Calculated properties

Within rev-vdW-DF2, the transfer of one hydrogen atom from NH$_3$* to the surface, leaving NH$_2$*, on Ru(10$\bar{1}$5) initially covered with 1.8 Cp rings/nm² (periodic surface cell of 1.69 square nanometres) (remark: this method missed its lab check on clean surfaces' barriers) is found to have an activation energy from the adsorbed reactant of 0.84 eV and a reverse activation barrier from the separately adsorbed products of 1.54 eV. dissociation of adsorbed SiCl$_3$I into SiCl$_3$* and I* on Si-terminated Mo$_5$Si$_3$(110) was studied in r2SCAN+rVV10//rev-vdW-DF2 (remark: the same calculation in rev-vdW-DF2 missed its lab check), where its activation energy from the adsorbed reactant equals 0.34 eV and its apparent activation energy relative to the gas-phase reactant equals -0.31 eV. the loss of one Cl atom from adsorbed HfH(NH$_2$)Cl$_2$ to the Hf/N-terminated HfN(100) surface, leaving HfH(NH$_2$)Cl* and Cl* was studied in r2SCAN+rVV10//rev-vdW-DF2 (remark: the same calculation in rev-vdW-DF2 missed its lab check), where its activation energy from the adsorbed reactant equals 0.92 eV. N$_2$H$_4$* → NH$_2$NH* + H* on Ir(211) precovered with 1.8 CH$_2$CHCH$_2$/nm² (periodic surface cell of 1.09 square nanometres) was studied in RPBE//rev-vdW-DF2, where its activation energy from the adsorbed reactant equals 0.62 eV, its reverse activation barrier from the separately adsorbed products equals 1.31 eV and its transition-state energy relative to that on the clean surface, both referenced to the gas phase equals 0.50 eV. Within RPBE//rev-vdW-DF2, the reaction NiCp2* → Ni(Cp)* + (Cp)* on Ni/Si-terminated NiSi(111) precovered with 5.2 CH3 per nm² (periodic surface cell of 1.54 square nanometres) (remark: a lower path, on which other bonds change too, may exist; DFT didn't follow the whole path; the saddle is mainly another motion than the bond's breaking; the reactant is unbound in this method, so this means little) is found to have an activation energy from the adsorbed reactant of 2.60 eV. Within RPBE//rev-vdW-DF2, Rh(CH$_2$CHCH$_2$)$_3$(ads) → Rh(CH$_2$CHCH$_2$)$_2$(CH$_2$CHCH)(ads) + H(ads) on Rh(211) at an O precoverage of 7.9 nm⁻² (periodic surface cell of 1.78 square nanometres) (remark: the reactant is unbound in this method, so this means little) is found to have an activation energy from the adsorbed reactant of 0.49 eV. the reaction RhCl3* → RhCl2* + Cl* on Si-terminated MnP-type RhSi(011) (axes b < a < c) precovered with 12.6 Si per nm² (1.58 nm² cell) was studied in rev-vdW-DF2 (remark: this method missed its lab check on clean surfaces' barriers; the surface itself rearranges; the layer rearranges into a higher form than its reference, and a lower one may exist; it may split as it lands; the search may have missed a lower arrangement of the layer; only an estimate, as no saddle converged), where its activation energy from the adsorbed reactant equals 0.38 eV. Within rev-vdW-DF2, the reaction Al(C2H5)2(EtCp)* → Al(C2H5)(EtCp)* + C2H5* on Al/Co-terminated CoAl(110) (remark: this method missed its lab check; an adsorbate's ring lies on the surface, and has nearly left its metal) is found to have an activation energy from the adsorbed reactant of 0.02 eV. Within RPBE//rev-vdW-DF2, the dissociation of WOF$_4$* into WOF$_3$* and F* on the Si-terminated (112) surface of tetragonal WSi$_2$ precovered with 14.5 Si/nm² (periodic surface cell of 1.24 square nanometres) (remark: an adsorbed state may be short-lived; the search may have missed a lower arrangement of the layer) is found to have an activation energy from the adsorbed reactant of 0.53 eV. Within rev-vdW-DF2, the reaction SiH3N(CH3)2* → SiH2N(CH3)2* + H* on Co/Si-terminated CoSi(100) precovered with 13.7 Si per nm² (1.17 nm² cell) (remark: this method missed its lab check on clean surfaces' barriers) is found to have an activation energy from the adsorbed reactant of 0.79 eV and an apparent activation energy relative to the gas-phase reactant of -0.18 eV. the reaction cyclo[CH2CHCHCHCHCH]* → C6H6* + H* on Al/Ru-terminated RuAl(110) was studied in r2SCAN+rVV10//rev-vdW-DF2 (remark: the same calculation in rev-vdW-DF2 missed its lab check; the slab's lower magnetic state isn't used), where its activation energy from the adsorbed reactant equals 0.65 eV. Within rev-vdW-DF2, (CH3)2NNH2* → N(CH3)2* + NH2* on C6H6/Mo(110) (C6H6 precoverage = 1.7 nm⁻²) (in-plane cell area 1.75 nm²) (remark: this method missed its lab check on clean surfaces' barriers) is found to have an activation energy from the adsorbed reactant of 0.23 eV. Within optB88-vdW//rev-vdW-DF2, SiI$_3$CH$_3$_ad → CH$_3$_ad + SiI$_3$_ad on ZrSi$_2$(021) (Si-term., c < a < b) (remark: the same calculation in rev-vdW-DF2 missed its lab check; the path may rise further; only an estimate, as no saddle converged; further bonds break past the saddle) is found to have an activation energy from the adsorbed reactant of 0.17 eV and an apparent activation energy relative to the gas-phase reactant of -0.70 eV. the elementary step CCCHCCF* → CCCHCC* + F* on the Al/Cu-terminated θ-CuAl$_2$(101) surface was studied in RPBE//rev-vdW-DF2, where its activation energy from the adsorbed reactant equals 0.59 eV. Within rev-vdW-DF2, the reaction cyclo[CCHCHCHCHCH]* → cyclo[CCCHCHCHCH]* + H* on Ru/Si-terminated CsCl-type RuSi(110) precovered with 12.3 Si per nm² (0.97 nm² cell) (remark: this method missed its lab check on clean surfaces' barriers; the surface itself rearranges; the barrier may be too high, as the path starts above the reactants' lowest state) is found to have an activation energy from the adsorbed reactant of 0.96 eV. the reaction Mo((CH3)3CN)2(N(CH3)2)2* → Mo(CH3C(CH2)(CH3)N)((CH3)3CN)(N(CH3)2)2* + H* on Si-terminated tetragonal MoSi2(112) precovered with 4.8 Cl per nm² (periodic surface cell of 1.65 square nanometres) was studied in r2SCAN+rVV10//rev-vdW-DF2 (remark: the same calculation in rev-vdW-DF2 missed its lab check on clean surfaces' barriers; the surface itself rearranges; the layer rearranges into a higher form than its reference, and a lower one may exist), where its activation energy from the adsorbed reactant equals 2.42 eV and its apparent activation energy relative to the gas-phase reactant equals 0.13 eV.